First-principles data

PdSbF6 (Fm-3m), Bi(Sb) defect, site fraction 1/4
functional: r2SCAN+SOC
remark: doubtful: it includes the strain energy of another functional's geometry
substitution energy: 0.11 eV